Computed values

HSE06-D3(BJ)//r2SCAN+rVV10 with a CCSD(T) cluster correction predicts that the etch step (*Ge)GeH3 → *GeH + GeH2(g) (GeH2 leaving; once the site has reacted with 2 H2) on Ge(111) with a single hydrogen atom chemisorbed on each first-layer germanium atom (1.25 nm² cell) (remark: r2SCAN+rVV10 missed its lab check on barriers; a lower path may exist; the products lie above the transition state; the saddle covers only part of the step) has an activation barrier of 1.63 eV and an overall barrier (largest rise from any state to a later one, desorption included) of 1.86 eV.

ωB97M-V//r2SCAN+rVV10 predicts that the reaction O-Si(OMe)3* + H2O → O-Si(OH)(OMe)2* + MeOH (co-reactant's ligand exchange; following O-H* + Si(OMe)4 → O-Si(OMe)3* + MeOH; the grafted Si is bonded to one O of the surface) on amorphous SiO2 with 4.1 OH/nm² (1.45 nm² cell) (remark: r2SCAN+rVV10 missed its lab check on barriers; a higher saddle may lie on the way; one patch of a glass that a learned potential made) has an activation barrier (from the adsorbed state) of 1.14 eV, a transition-state energy (relative to the separated reactants) of 0.69 eV and a reverse barrier (from the adsorbed products) of 0.77 eV.

r2SCAN+rVV10 predicts that the reaction Si-N + HBr → Si-Br + H-N of one molecule with one Si-N bond in Hf2Si2O5N2 glass (at the bond with the lowest transition state found) (remark: barely checked against measurements; a learned potential made the glass; probably about 0.2 eV too low, to judge by coupled cluster on molecules; the search is unsure in glasses with a metal; the molecule may have easier ways to react; the attacked bond doesn't fully break; a higher saddle may lie on the way; includes the molecule's move from another atom, where it may react more easily) has an activation barrier (from the molecule's lowest state beside the bond) of 0.41 eV.

r2SCAN+rVV10 gives the etch step (*Si)2SiBr2 + Br(g) → (*Si)SiBr3 + *Si• (Br• breaking the Si-Si back bond; once the site has reacted with 1 HBr) on dimer-reconstructed Si(100)-(2×1) surface with each dimer atom capped by one H (1.18 nm² cell) (remark: this method missed its lab check on barriers; a barrierless path may exist; a structure isn't fully relaxed; its electronic state is in doubt; semilocal DFT tends to lower or remove radicals' barriers; the path was followed in a higher electronic state) an activation barrier (from the start of the path) of 0.04 eV, a reverse barrier of 0.30 eV and an overall barrier (largest rise from any state to a later one) of 0.04 eV.

HSE06-D3(BJ)//r2SCAN+rVV10 with a ωB97M-V cluster correction gives the reaction N-Zr(C5H5)(NH2)(NMe2)* + NH3 → N-Zr(C5H5)(NH2)2* + HNMe2 (co-reactant's ligand exchange; following N-H* + ZrCp(NMe2)3 → N-Zr(C5H5)(NMe2)2* + HNMe2 and then N-Zr(C5H5)(NMe2)2* + NH3 → N-Zr(C5H5)(NH2)(NMe2)* + HNMe2; the grafted Zr is bonded to one NH of the surface) on β-Si3N4(0001) functionalized with 6.0 NH2 and 6.0 NH per square nanometer (1.50 nm² cell) (remark: r2SCAN+rVV10 missed its lab check on barriers) an activation barrier (from the adsorbed state) of 1.03 eV, a transition-state energy (relative to the separated reactants) of 0.64 eV and a reverse barrier (from the adsorbed products) of 0.55 eV.

rev-vdW-DF2//r2SCAN+rVV10 predicts that the reaction O-H* + SiH3(NiPr2) → O-SiH3* + HNiPr2 (first ligand exchange) on amorphous Al2O3 with 7.2 OH/nm² (1.11 nm² cell) (remark: r2SCAN+rVV10 missed its lab check on barriers; one patch of a glass that a learned potential made) has an activation barrier (from the adsorbed state) of 0.37 eV, a transition-state energy (relative to the separated reactants) of -0.45 eV, a reverse barrier (from the adsorbed products) of 0.56 eV and an overall barrier (largest rise from any state to a later one, desorption included) of 0.37 eV.

rev-vdW-DF2//r2SCAN+rVV10 predicts that the reaction O-SnMe(NMe2)2* + H2O → O-SnMe(NMe2)(OH)* + HNMe2 (co-reactant's ligand exchange; following O-H* + SnMe(NMe2)3 → O-SnMe(NMe2)2* + HNMe2; the grafted Sn is bonded to one O and one OH of the surface) on hydroxylated wurtzite ZnO(0001) with 5.6 bridging OH/nm² (1.08 nm² cell) (remark: r2SCAN+rVV10 missed its lab check on barriers; a barrierless path may exist; a higher saddle may lie on the way; the polar slab has an unscreened field; the reference surface relaxed to a lower form; the surface rearranged as it relaxed) has an activation barrier (from an intermediate) of 1.32 eV, a transition-state energy (relative to the separated reactants) of -0.46 eV and a reverse barrier (from an intermediate) of 0.84 eV.

ωB97M-V//r2SCAN+rVV10 gives the reaction O-AlMe(OiPr)* + H2O → O-Al(OH)(OiPr)* + CH4 (co-reactant's ligand exchange; following O-H* + AlMe2(OiPr) → O-AlMe(OiPr)* + CH4; the grafted Al is bonded to one O and one OH of the surface) on amorphous Ta2O5 with 4.7 OH/nm² (1.27 nm² cell) (remark: r2SCAN+rVV10 missed its lab check on barriers; one patch of a glass that a learned potential made) an activation barrier (from the adsorbed state) of 1.06 eV, a transition-state energy (relative to the separated reactants) of 0.43 eV and a reverse barrier (from an intermediate) of 2.10 eV.

RPBE//r2SCAN+rVV10 gives the etch step *Zr + *NH2 + HCl(g) → *Zr-Cl + NH3(g) (HCl turning NH2 into NH3; once the site has reacted with 2 HCl) on pristine ZrN(100) surface (1.36 nm² cell) (remark: not checked against measurements; a barrierless path may exist; a higher saddle may lie on the way; the saddle covers only a later part of the step) an activation barrier (from the adsorbed state) of 0.37 eV and a transition-state energy (relative to the separated reactants) of -0.03 eV.

HSE06-D3(BJ)//r2SCAN+rVV10 predicts that the ligand transfer F* + AlH(CH3)2 → H* + AlF(CH3)2, which hands H to a top Al atom (originally bonded to 5 F) on 5-fold site of α-AlF3(01-12) (1.92 nm² cell) (remark: r2SCAN+rVV10 missed its lab check on barriers; a lower path may exist; the saddle may be that of another motion) has an activation barrier (from the adsorbed state) of 2.15 eV, a transition-state energy (relative to the separated reactants) of -0.32 eV, a reverse barrier (from the adsorbed products) of 1.78 eV and an overall barrier (largest rise from any state to a later one, desorption included) of 2.78 eV.

HSE06-D3(BJ)//r2SCAN+rVV10 gives the reaction WF5* → WF4* + F* (further dissociation; following WF6 → WF5* + F*; the grafted W is bonded to two O of the surface) on clean (-111) facet of monoclinic ZrO2 (1.33 nm² cell) (remark: not checked against measurements) an activation barrier of 0.50 eV and a reverse barrier of 0.62 eV.

HSE06-D3(BJ)//r2SCAN+rVV10 gives the etch step (*Ge)(*Si)(*SiCl)GeCl + Cl(g) → (*Ge)(*SiCl)GeCl2 + *Si• (Cl• breaking the Ge-Si back bond, from the Ge side) on (100)-(2×1) Si0.5Ge0.5 with one Cl on each dimer atom (at a site where one Ge atom starts bonded to Cl at 2.16, Si at 2.41, Si at 2.47, Ge at 2.44 Å, 1.22 nm² cell) (remark: this method missed its lab check on barriers; one random arrangement of the alloy; other bonds change too; semilocal DFT tends to lower or remove radicals' barriers; the saddle may be that of another motion) an activation barrier (from an intermediate) of 0.51 eV, a reverse barrier (from an intermediate) of 1.46 eV and an overall barrier (largest rise from any state to a later one) of 0.51 eV.

RPBE//r2SCAN+rVV10 predicts that the etch step *Ga + *AsH + HF(g) + H2O(g) → *Ga-F + *AsH-H + H2O(g) (HF splitting its H-F bond over Ga and AsH, with H2O as the proton's relay) on GaAs(100) (2×2) with As-dimer termination, one H on each dimer (1.28 nm² cell) (remark: not checked against measurements) has an activation barrier (from the adsorbed state) of 1.13 eV, a transition-state energy (relative to the separated reactants) of 0.78 eV and a reverse barrier (from the adsorbed products) of 0.47 eV.

rev-vdW-DF2//r2SCAN+rVV10 predicts that the reaction AlMe3 → AlMe2* + Me* (dissociative adsorption) on pristine InP(110) surface (1.47 nm² cell) (remark: r2SCAN+rVV10 missed its lab check on barriers) has an activation barrier (from the adsorbed state) of 0.41 eV, a transition-state energy (relative to the separated reactants) of -0.78 eV and a reverse barrier of 0.32 eV.

HSE06-D3(BJ)//r2SCAN+rVV10 predicts that the ligand transfer F* + SiCl3(CH3) → Cl* + SiFCl2(CH3), which hands Cl to a top Mg atom (originally bonded to 5 F) on MgF2(110) (1.58 nm² cell) (remark: r2SCAN+rVV10 missed its lab check on barriers) has an activation barrier (from the adsorbed state) of 0.84 eV, a transition-state energy (relative to the separated reactants) of -0.17 eV and a reverse barrier (from the adsorbed products) of 0.58 eV.

rev-vdW-DF2//r2SCAN+rVV10 predicts that the etch step COF2(g) → COF (on 1 O) + F (on 1 Ge) (COF2 breaking its C-F bond) on bare rutile GeO2(110) slab (1.07 nm² cell) (remark: not checked against measurements; sensitive to the slab's thickness) has an activation barrier (from the adsorbed state) of 0.61 eV, a transition-state energy (relative to the separated reactants) of -0.01 eV, a reverse barrier of 1.33 eV and an overall barrier (largest rise from any state to a later one) of 0.61 eV.

HSE06-D3(BJ)//r2SCAN+rVV10 gives the etch step *Ga + *NH2 + HF(g) + NH3(g) → *Ga-F + NH3(g) + NH3(g) (HF turning NH2 into NH3, with NH3 as the proton's relay) on GaN(10-10) surface with one NH2 on every surface Ga atom and one H on every surface N atom (0.99 nm² cell) (remark: not checked against measurements; a barrierless path may exist; a higher saddle may lie on the way; the saddle covers only a later part of the step) an activation barrier (from the start of the path) of 0.46 eV, a transition-state energy (relative to the separated reactants) of -0.99 eV and an overall barrier (largest rise from any state to a later one, desorption included) of 0.61 eV.

r2SCAN on r2SCAN+rVV10 geometries predicts that the reaction P=O + HCl → P(Cl)-OH of one molecule with one P=O bond in borophosphosilicate glass (Si28B6P4O75, B:P:Si = 3:2:14) (mean over 2 typical bonds) (remark: barely checked against measurements; the glass is a bond-switching model; probably about 0.2 eV too low, to judge by coupled cluster on molecules; many such bonds gave no path; the molecule may have easier ways to react) has an activation barrier (from the molecule's lowest state beside the bond) of 1.39 eV.

HSE06-D3(BJ)//r2SCAN+rVV10 predicts that the reaction O-H* + TiCl4 → O-TiCl3* + HCl (first ligand exchange) on OH-saturated 4H-SiC(0001) surface, one OH per top Si (0.98 nm² cell) (remark: r2SCAN+rVV10 missed its lab check on barriers; a higher saddle may lie on the way; on the hexagonally stacked one of this polytype's two terraces) has an activation barrier (from the adsorbed state) of 0.80 eV, a transition-state energy (relative to the separated reactants) of 0.28 eV, a reverse barrier (from the adsorbed products) of 1.06 eV and an overall barrier (largest rise from any state to a later one, desorption included) of 0.80 eV.

rev-vdW-DF2//r2SCAN+rVV10 predicts that the ligand transfer F* + AlCl(CH3)2 → Cl* + AlF(CH3)2, which hands Cl to a top Ga atom (originally bonded to 3 F and 2 O) on F-terminated β-Ga2O3(010) (11.6 F/nm²) (1.37 nm² cell) (remark: r2SCAN+rVV10 missed its lab check on barriers; a higher saddle may lie on the way; a lower path may exist; the surface is metastable, as it has a lower form) has an activation barrier (from the adsorbed state) of 0.39 eV, a transition-state energy (relative to the separated reactants) of -1.60 eV and a reverse barrier (from the adsorbed products) of 0.30 eV.

rev-vdW-DF2 on r2SCAN+rVV10 geometries predicts that the reaction La-O + H2 → La-H + H-O of one molecule with one La-O bond in LaAlO3 glass (at one 2.5 Å bond picked as typical, with the attacked La bonded to 8 O, and the leaving O to 1 Al and 3 La at angles of 92°, 98° and 104° to the bond) (remark: barely checked against measurements; a learned potential made the glass; other bonds change too; probably about 0.2 eV too low, to judge by coupled cluster on molecules; the search is unsure in glasses with a metal; includes the molecule's move from another atom, where it may react more easily; leaves out any barrier to the bond's final parting) has an activation barrier (from the molecule's lowest state beside the bond) of 0.83 eV.

r2SCAN+rVV10 gives the ligand transfer F* + BBr3 → Br* + BFBr2, which hands Br to a top Zr atom (originally bonded to 6 F) on β-ZrF4(-111) surface (1.80 nm² cell) (remark: this method missed its lab check on barriers) an activation barrier (from the adsorbed state) of 0.45 eV, a transition-state energy (relative to the separated reactants) of -0.11 eV, a reverse barrier (from the adsorbed products) of 0.82 eV and an overall barrier (largest rise from any state to a later one, desorption included) of 0.50 eV.

HSE06-D3(BJ)//r2SCAN+rVV10 predicts that the ligand transfer F* + CH3COCl → Cl* + CH3COF, which hands Cl to a top Li atom (originally bonded to 5 F) on LiF(100) (1.18 nm² cell) (remark: r2SCAN+rVV10 missed its lab check on barriers; a lower path may exist; the saddle may be that of another motion) has an activation barrier (from the adsorbed state) of 1.27 eV, a transition-state energy (relative to the separated reactants) of 0.77 eV, a reverse barrier (from the adsorbed products) of 1.33 eV and an overall barrier (largest rise from any state to a later one, desorption included) of 1.27 eV.

HSE06-D3(BJ)//r2SCAN+rVV10 predicts that the ligand transfer F* + HI → I* + HF, which hands I to a top Ga atom (originally bonded to 5 F) on GaF3(01-12) at its fivefold site (2.01 nm² cell) (remark: r2SCAN+rVV10 missed its lab check on barriers; a barrierless path may exist; a lower path may exist; the saddle may be that of another motion) has an activation barrier (from the adsorbed state) of 0.76 eV, a transition-state energy (relative to the separated reactants) of -0.14 eV and a reverse barrier (from the adsorbed products) of 0.02 eV.

RPBE//r2SCAN+rVV10 gives the reaction B2H6(g) → BH3* + BH3(g) (dissociative adsorption; one BH3 stays on the Ge atom) at the two atoms of one dimer (bare Ge and bare P) on H/Ge(001)-(2×1), H-covered everywhere but the reaction site (2.56 nm² cell) (remark: r2SCAN+rVV10 missed its lab check on barriers; a lower path may exist; no saddle was found) an activation barrier (from the adsorbed state) of 1.20 eV.

rev-vdW-DF2//r2SCAN+rVV10 gives the reaction I* + H* → HI(g) (recombinative desorption) at the two atoms of one dimer (Ge-I and Sn-H) on Cl/Ge(001)-(2×1), Cl-covered everywhere but the reaction site (2.56 nm² cell) (remark: r2SCAN+rVV10 missed its lab check on barriers) an activation barrier of 0.85 eV, a reverse barrier (from the adsorbed products) of 0.20 eV and an overall barrier (largest rise from any state to a later one, desorption included) of 1.38 eV.